Crystal	Symmetry	Method	Remark	Result
Pb2CdSnSe4	R3m	BLYP	-	harmonic average of the effective mass of holes over crystal directions 0.567 m0
TiCrSi3C5	P3m1	DFT-r2SCAN	doubtful	harmonic average of the effective mass of holes over crystal directions 0.523 m0
Rb2TiF4Cl2	C2/m	DFT-PBEsol	doubtful	harmonic average of the effective mass of holes over crystal directions 4.994 m0
K5AuCl4	C2/m	DFT-PBEsol	-	harmonic average of the effective mass of holes over crystal directions 2.000 m0; modulus of rigidity (Hill average) 8.87 GPa; VRH Young's modulus 22.64 GPa; polycrystalline Poisson's ratio ν (Hill average) 0.276; polycrystalline longitudinal sound velocity 3.194 km s⁻¹
LaSbS2F2	Pmn21	DFT (LDA)	-	harmonic average of the effective mass of holes over crystal directions 1.334 m0
Na2LaTlI6	R3	r2SCAN+D4	-	harmonic average of the effective mass of holes over crystal directions 1.772 m0
ZrAgGa	F-43m	DFT-r2SCAN	doubtful: the gap is so narrow that the bands may be inverted	harmonic average of the effective mass of holes over crystal directions 0.857 m0
K2RbSc3S6	Cm	WC	doubtful	harmonic average of the effective mass of holes over crystal directions 0.574 m0
SnZnSeTe	Pm	DFT-r2SCAN	doubtful: the gap is so narrow that the bands may be inverted	harmonic average of the effective mass of holes over crystal directions 0.131 m0
Ba2AuO2Br	R-3m	BEEF-vdW	doubtful	harmonic average of the effective mass of holes over crystal directions 4.926 m0
Rb2K2BeP2	R-3m	DFT-r2SCAN	-	harmonic average of the effective mass of holes over crystal directions 1.946 m0; maximum zone-centre vibrational frequency of the computational cell 871.9 1/cm
HfGe3Si2N8	R3m	DFT-PBEsol	-	harmonic average of the effective mass of holes over crystal directions 0.669 m0; modulus of rigidity (Hill average) 121.2 GPa; VRH Young's modulus 311.7 GPa; elastic stiffness coefficient c11 433.6 GPa; elastic stiffness coefficient c12 163.0 GPa
Au2SiS3	Cmc2_1	DFT-PBEsol	-	harmonic average of the effective mass of holes over crystal directions 0.679 m0; modulus of rigidity (Hill average) 8.73 GPa; VRH Young's modulus 22.01 GPa; polycrystalline Poisson's ratio ν (Hill average) 0.261; polycrystalline longitudinal sound velocity 2.087 km s⁻¹
K3CuO2	Ibam	DFT-PBEsol	doubtful	harmonic average of the effective mass of holes over crystal directions 7.635 m0
MgZn2In2O6	R3m	DFT-r2SCAN	-	harmonic average of the effective mass of holes over crystal directions 0.946 m0
Ba2Ca2SiGeTe8	Pm	GAM	-	harmonic average of the effective mass of holes over crystal directions 0.508 m0